[RPBE] migration of the complex of substitutional P and a vacancy on Rh sites along the Σ3 (112) symmetric tilt grain boundary about [11̄0] in CsCl-structured RhAl (remark: not checked against measurements): E_segr vs the same defect in bulk RhAl (<0 = bound) = -1.54 eV